Simulation summary

Task: estimate the HSE result for H interstitial near the Si₃N₄–Si(111) interface (0.3 Å into the Si from interface 1, bonded to 1 N at charge +1, bonded to 1 Si at charge -1) (remark: one site in one model; one charge is only metastable; this method missed its lab check).
Answer: transition level above valence band of Si (0/-1) 1.32 eV, transition level below conduction band of Si (0/-1) -0.20 eV, transition level above valence band of amorphous Si3N4 (0/-1) 2.81 eV and transition level below conduction band of amorphous Si3N4 (0/-1) 1.63 eV

Q: What does r²SCAN give for a regular Si-Si bond with added H and OH near the interface of SiO2 on Si(001) (model 3) (1.6 Å into the Si from interface 1) (remark: one site in one model; one charge is only metastable; a lower structure may be missing; its rebonding leaves an atom further out short of a bond; its depth differs with its charge; the same calculation in HSE06 missed its lab check)?
A: The transition level above valence band of Si (+1/0) is -0.54 eV.

Q: What does TASK give for an O vacancy near the interface of Si4O5N2 on Si(001) (4.8 Å into the amorphous Si4O5N2 from interface 2, at a site bonded to 2 Si) (remark: one site in one model; one charge is only metastable; its rebonding leaves an atom further out short of a bond; not converged with the cell's size; the same calculation in HSE06 missed its lab check)?
A: The transition level above valence band of Si (+2/0) is -0.55 eV.

Q: What does HISS give for Ge on Si's site near the interface of HfO2/SiO2 on Si(001) (0.7 Å into the amorphous SiO2 from interface 2, the first interface of SiO2 with HfO2, at a site bonded to 4 O) (remark: one site in one model; one charge is only metastable; includes a wider rearrangement of the stack; not converged with the cell's size; the same calculation in HSE06 missed its lab check)?
A: The transition level above valence band of Si (-1/-2) is -0.23 eV.